Calculated properties

Compound	Space group	System	Functional	Remark	Formation energy [eV atom⁻¹]	measured
Cs3AuGe4	Pmmn	-	DFT-PBEsol	-	-0.30	-
Pt2SeTe3	#8	-	DFT-PBE	doubtful: it includes the strain energy of another functional's geometry	-0.36	-
Sn2ZnMgO6	#146	-	DFT-PBE	doubtful: it includes the strain energy of another functional's geometry	-1.78	-
Bi4Se3S3	#10	-	r2SCAN+D4	-	-0.45	-
ScInTa2O8	Cm	-	rSCAN	doubtful: it includes the strain energy of another functional's geometry	-2.91	-
BaSe2	#15	-	DFT (LDA)	-	-1.40	-
rutile SnO2	-	-	DFT-PBEsol	-	-1.77	formation enthalpy -577.63 kJ/mol (tetragonal, 298 K)
Ni2GeSi	P21/m	-	DFT-PBE	doubtful: it includes the strain energy of another functional's geometry	-0.39	-
La3NbO7	Cmcm	-	DFT-PBE	doubtful: it includes the strain energy of another functional's geometry	-3.28	-
GaAlCdS4	#82	-	LAK	doubtful: it includes the strain energy of another functional's geometry	-1.08	-
RuNbTi4C3N3	#6	-	DFT-PBEsol	-	-1.02	-
defect chalcopyrite Ga2CdSe4	#82	-	DFT-PBEsol	-	-0.59	-
TiGeSi	#43	-	DFT-PBEsol	-	-0.57	-
AuO2	#141	-	SevenNet-l3i5 (machine-learned potential)	-	0.30	-
GeSeS	#46	-	PET-OMAD-S (machine-learned potential)	doubtful: it includes the strain energy of another functional's geometry	-0.24	-
In2GaSe2S	Cm	sheet, 1 layer	PBE+D3(BJ)	-	-0.46	-
GeSb2Se2Te2	#160	-	PET-MAD-S 1.6 (machine-learned potential)	doubtful: it includes the strain energy of another functional's geometry	-0.13	-
VHfS4	#10	nanosheet, 1 layer	DFT (LDA)	doubtful: it includes the strain energy of another functional's geometry	-1.22	-
Cd3F2Cl4	#139	-	PBEsol+D3(BJ)	-	-1.36	-
NiCo2Fe	#123	-	DFT-PBEsol	-	-0.02	-
Rb2N2O3Se3	#6	-	AM05	-	-0.58	-
Zn2GeSiN4	#7	-	PBE+D3	-	-0.67	-
MoTaS2Te2	#8	nanosheet, 1 layer	PBE+D3(BJ)	-	-0.52	-
Ti3IrSi4	Pm	-	DFT (LDA)	-	-0.71	-
TiZrC2	#59	-	DFT-PBEsol	-	-0.86	-
Zr3La4O12	#148	-	DFT-PBE	doubtful: it includes the strain energy of another functional's geometry	-3.51	-
SnVNb2	#40	-	DFT-r2SCAN	doubtful: it includes the strain energy of another functional's geometry	-0.16	-
PtCs2C2	#164	-	DFT-PBE	doubtful: it includes the strain energy of another functional's geometry	-0.12	-
Al5P2As3	#160	-	DFT-r2SCAN	-	-0.67	-
NaTaN2	R-3m	-	SevenNet-0 (machine-learned potential)	-	-0.95	-
MoPI	#186	-	MACE-MPA-0 (machine-learned potential)	doubtful: it includes the strain energy of another functional's geometry	0.07	-
Nb4S3Se4Te	#8	-	rev-vdW-DF2	-	-0.94	-